We ran strained cells' stresses (r2SCAN+rVV10) on In₄S₃ (Pnnm) and found that its longitudinal modulus, as AMSET was given it is 63 GPa. When RuBiTe (P2₁/c) is calculated with strained cells' stresses (r2SCAN+rVV10), the longitudinal modulus, as AMSET was given it is 207 GPa. When GaCdSbTe (Pca2₁) (temperature: 600, bands: hse06, carriers: holes, doping: 19) is calculated with strained cells' stresses (r2SCAN+rVV10), the longitudinal modulus, as AMSET was given it is 76 GPa. When Cd₂SiS₄ (I4̄2m) is calculated with strained cells' stresses (r2SCAN+rVV10), the longitudinal modulus, as AMSET was given it is 58 GPa.